Calculated properties

Task: estimate the r2SCAN+rVV10 result for WTaSiGe3 (C2) (remark: doubtful: it includes the strain energy of another functional's geometry).
Answer: formation energy -0.01 eV/atom

Q: What does SevenNet-0 (machine-learned potential) give for Rb2NbVS4 (P-6m2)?
A: The formation energy is -0.99 eV/atom.

Q: What does PBEsol give for PdPtNiTe6 (P312)?
A: The formation energy is -0.34 eV/atom.

Q: What does HSE06 give for ordered CaAl0.5Ga0.5N (P4mm) (remark: doubtful: it includes the strain energy of another functional's geometry)?
A: The formation energy is -0.78 eV/atom.

Task: estimate the PBEsol result for ZrSi2 (P6_422).
Answer: formation energy -0.64 eV/atom
Measurements on ZrSi2 (Cmcm) find a formation enthalpy of -158.99 kJ/mol.

Q: What does WC give for ordered Hf0.8Zr0.2Mn (P4/mmm) (spins ferromagnetic) (remark: doubtful: it includes the strain energy of another functional's geometry)?
A: The formation energy is -0.12 eV/atom.

Task: estimate the SevenNet-l3i5 (machine-learned potential) result for CsRbK2Ca4Bi4 (I4mm).
Answer: formation energy -0.70 eV/atom

Q: What does r2SCAN give for ordered Mg0.2Zn0.8Se0.8Te0.2 (Imm2)?
A: The formation energy is -0.90 eV/atom.

Task: estimate the PBEsol result for ordered Ga0.25Al0.75Sb0.25As0.75 (P3m1).
Answer: formation energy -0.28 eV/atom

Q: What does GAM give for CdHg2S2Se (R3m)?
A: The formation energy is -0.16 eV/atom.

Q: What does r2SCAN give for Ca2Mg2AgAu3Zn2 (C2)?
A: The formation energy is -0.49 eV/atom.

Task: estimate the PET-OMat-S (machine-learned potential) result for ordered Cd0.75Hg0.25Te (Pc).
Answer: formation energy -0.38 eV/atom

Q: What does PBEsol give for SrPtGa2Si (I4mm)?
A: The formation energy is -0.70 eV/atom.

Task: estimate the r2SCAN result for ZrNi2In5 (I4/mmm) (remark: doubtful: it includes the strain energy of another functional's geometry).
Answer: formation energy -0.24 eV/atom

Q: What does HSE06 give for CaLi4As2 (R-3m)?
A: The formation energy is -0.97 eV/atom.

Q: What does rev-vdW-DF2 give for Au2GaSn2 (Cmc21) (remark: doubtful: it includes the strain energy of another functional's geometry)?
A: The formation energy is -0.11 eV/atom.

Task: estimate the r2SCAN+rVV10 result for GeSe (Pmma).
Answer: formation energy -0.19 eV/atom
Experimentally, GeSe (Pnma) has a formation enthalpy of -50.3 kJ/mol (298.15 K, fluorine combustion calorimetry).

Task: estimate the MS-B86bl result for Fe3CoPtNi7 (Pmm2) (remark: doubtful: it includes the strain energy of another functional's geometry).
Answer: formation energy -0.15 eV/atom

Q: What does HSE06 give for Co2NiSn (P4/mmm)?
A: The formation energy is -0.12 eV/atom.

Task: estimate the MACE-MPA-0 (machine-learned potential) result for Pt4NiCd (P4/mmm).
Answer: formation energy -0.13 eV/atom

Task: estimate the PBEsol result for ZnScPdNi (F-43m).
Answer: formation energy -0.57 eV/atom

Q: What does SCAN+rVV10 give for LaAu6Si2 (P4/mmm) (remark: doubtful: it relaxed to a cell whose proportions differ from the given one's by over 8%)?
A: The formation energy is -0.49 eV/atom.

Task: estimate the r2SCAN+D3(BJ) result for TaMo3Se6Te2 (Cm).
Answer: formation energy -0.65 eV/atom

Task: estimate the PBEsol result for W4Cr3ReSn4 (Amm2).
Answer: formation energy 0.08 eV/atom